Simulation summary

Crystal, Symmetry, Functional, Maximum atom-resolved spin moment [μB], Relative total energy (R3̄ phase taken as zero) [meV per atom]
trigonal MnCaF₆, "P312, trigonal", WC, 2.365, 13.37